Calculations on thermal ALD of Mo on Mo(110) from MoH2Cp2, then O2, then H2 (doses: 10 Pa for 2 s then 100 Pa for 10 s then 100 Pa for 10 s, with 5 s purges) with a mean-field microkinetic model on RPBE//rev-vdW-DF2 (worse than guessing on published processes) (remark: this model missed its lab check; the model has no sink for the precursor's carbon, so any that stays limits growth; saturation is unsure, as dense layers rebuild the surface; self-limited growth, with solid Mo4O11 favoured; not yet steady) yield a net growth per cycle of molybdenum at a deposition temperature of 100 °C of 0.42 atoms/nm².
With a mean-field microkinetic model on optB88-vdW//rev-vdW-DF2 (worse than guessing on published processes), we obtain for thermal-mode ALD of MoSi2, step 1 MoO2Br2, step 2 SiH2I2, on the Si-terminated tetragonal MoSi2(112) growth surface (doses: 10 Pa for 2 s then 100 Pa for 10 s, with 5 s purges) (remark: this model missed its lab check; some by-products' volatility is assumed; saturation is unsure, as dense layers rebuild the surface; no growth of MoSi2, with solid SiO2 favoured; that may be false, as this functional puts deposition too far uphill) a net growth per cycle of molybdenum at a deposition temperature of 100 °C of 0.00 atoms/nm², a net growth per cycle of silicon at a deposition temperature of 100 °C of 0.00 atoms/nm², a net growth per cycle of molybdenum at a deposition temperature of 400 °C of 0.00 atoms/nm² and a net growth per cycle of silicon at a deposition temperature of 400 °C of 0.00 atoms/nm².
With a mean-field microkinetic model on RPBE//rev-vdW-DF2 (worse than guessing on published processes), we obtain for the three-pulse thermal ALD process for Mo3Si with MoI4 first, SiH4 second and H2 third on Si-terminated Mo3Si(110) (doses: 10 Pa for 2 s then 100 Pa for 10 s then 100 Pa for 10 s, with 5 s purges) (remark: this model missed its lab check; growth from the precursor alone may be false; some by-products' volatility is assumed; unlimited, CVD-like growth from an endless supply of gas, off the film's composition) a net growth per cycle of molybdenum at a deposition temperature of 300 °C of 1500 atoms/nm², a net growth per cycle of silicon at a deposition temperature of 300 °C of 3000 atoms/nm², a net growth per cycle of molybdenum at a deposition temperature of 400 °C of 18000 atoms/nm² and a net growth per cycle of silicon at a deposition temperature of 400 °C of 37000 atoms/nm².